The reaction SiHCl(g) + H* → SiH2Cl* (insertion in a surface bond) at a surface C atom on H-covered 4H-SiC(000-1) (0.98 nm² cell) was studied in RPBE//r2SCAN+rVV10 (remark: not checked against measurements), where its activation energy from the adsorbed state equals 1.19 eV, its ΔETS with reactants at infinite separation as reference equals 1.27 eV, its activation energy of the reverse reaction equals 2.93 eV and its overall reaction barrier, maximum energy rise from any state to a subsequent state equals 1.27 eV.

Within r2SCAN with semicore states, Ga₂O₃ in the amorphous state (no defects introduced) (remark: such values missed their lab check; a learned potential made the glass) is found to have a mean size of the quadrupole coupling C_Q of ⁷¹Ga (highest of 4 quenched samples) of 18.8 MHz and a scatter (1σ) of the mean size of the quadrupole coupling C_Q of ⁷¹Ga (over 4 quenched samples) of 0.7 MHz.

subsurface interstitial C under the Pd(111) surface (1.7 C atoms/nm², most stable site 2.15 to 4.3 Å deep) was studied in r2SCAN+rVV10 on rescaled rev-vdW-DF2 geometries (remark: the same calculation in rev-vdW-DF2 missed its lab check on pure metals), where its carbon absorption energy from CH₄ gas with release of 2 H₂ to the gas phase (positive = endothermic) equals 1.58 eV and its ΔE vs. C(ads) equals -0.36 eV.

Antisite nitrogen on the aluminum sublattice (NAl) in wurtzite AlN (charge -1, spin 1/2, about Cs symmetry, nucleus: Al with 4 N at 1.86 to 1.90 Å, 5.4 Å from the atom with the most spin, mean of 2 alike) was studied in DD-PBE0 on HSE06 geometries, where its ²⁷Al CQ equals 2.15 MHz and its spin density integrated over the atom's Voronoi cell equals 0.001 electrons.

Within PBEsol on r2SCAN+rVV10 geometries, a free-standing (010) film of 4 cation layers cut from brookite (Pbca) TiO2 (indexed on a 9.2 × 5.4 × 5.1 Å cell, bare) (remark: not checked against measurements; these methods wrongly put other TiO2 phases below rutile) is found to have a relative energy E_rel (bulk P42/mnm rutile = 0) of 302.5 meV per cation and an excess energy of the underlying bulk polymorph over bulk rutile (P42/mnm) of -41.9 meV per cation.

Within optB88-vdW//rev-vdW-DF2, the reaction B2* → 2 B* on Si-terminated CoSi₂(111) (remark: the same calculation in rev-vdW-DF2 missed its lab check; the saddle has no imaginary mode on a rigid slab; the barrier may be too low, as DFT didn't follow the whole path) is found to have an activation energy (Ea) relative to the adsorbed reactant state of 1.58 eV.

Sr-Zr co-doped wurtzite GaN with 12.5% Sr and 12.5% Zr on the cation sites (fully relaxed, single Ga₃₆Sr₆Zr₆N₄₈ SQS) was studied in r2SCAN+rVV10 (remark: not checked against measurements), where its ε11^S (static, ⊥ c) equals 11.92 and its clamped static relative permittivity along the c axis equals 13.48.

the vapor-phase conversion of WCl₅ to W(CH₃N(CH₃)NH)Cl₄ by protonolysis with (CH₃)₂NNH₂ (byproduct HCl) was studied in PBE0-D3(BJ)//ωB97X-D3(BJ) (remark: the same calculation in ωB97M-V missed its lab check on activation energies; strong spin-orbit coupling is left out), where its enthalpy of activation at 298 K (doublet pathway, from separated reactants) equals -40.8 kJ mol⁻¹.

Within r2SCAN-D4/SMD//B3LYP-D4, the HF₂⁻-induced splitting of the Ti–O bond in a water-solvated titanium silicate cluster (Ti(OH)₃-OSi(OH)₃) (explicit solvation by 3 further H2O, 1 mol dm⁻³ etchant, mechanism in which the metal first coordinates the new ligand) (remark: this method missed its lab check; includes the metal's uptake of water; the metal may hold too few waters; forms with a further bridge, which can be much lower, were left out) is found to have a ΔG of INT3 vs. separated reactants (bond intact, new ligand other than H2O on the metal, 25 °C) of -38.4 kJ mol⁻¹, a G_rel of the 4th TS (Ti–O bond-breaking step, 25 °C, separated reactants as reference) of -32.0 kJ mol⁻¹ and a Gibbs energy ΔG of the post-reactive complex relative to the reactants at infinite separation (25 °C) of -46.9 kJ mol⁻¹.

The reaction P-O + NH3 → P-NH2 + H-O of one molecule with one P-O bond in Si₃₂P₄O₇₄ model of phosphosilicate glass with one phosphorus atom per eight silicon atoms (averaged over 3 representative bonds) was studied in r2SCAN on r2SCAN+rVV10 geometries (remark: the same calculation in r2SCAN+rVV10 missed its lab check on reaction energies; the glass is a bond-switching model), where its overall reaction energy from the free gas molecule and guest-free glass to the product (negative if downhill) equals 0.50 eV.

A Si atom (bonded to 3 Cl, and to Ti of the surface) of intact adsorbed Si2Cl6 on bare TiN(100) surface (adsorbed at an areal density of 0.86/nm²) was studied in r2SCAN+rVV10 (remark: partly dissociated, with a bond stretched by over 18%), where its d_min(Si–Cl) equals 2.06 Å, its length of the longest silicon–chlorine bond equals 2.24 Å, its d(Si–Ti_surf) equals 2.70 Å and its height relative to the topmost heavy atom of the surface before adsorption equals 2.5 Å.

Within PBE0-D3(BJ)/SMD//B3LYP-D4 with 12 explicit outer waters, the aqueous equilibrium [SnF3(H2O)3]⁺ + F⁻ ⇌ [SnF4(H2O)2] + H2O (remark: the same calculation in ωB97M-V/SMD missed its lab check; the method's mean absolute error on like measurements is 2.2 log units) is found to have a log K for binding at 25 °C of 5.0.